Calculated properties

Formula; Case; Functional; Distance from the most positive H to its bonded O atom [angstrom]; Zero-point energy [kJ/mol]; Coordination number of the Mn center
aqueous [MnCl(OH)(H2O)4]⁺; octahedral, quintet; B3LYP-D4/C-PCM with no outer waters; 0.972; 296.3; 6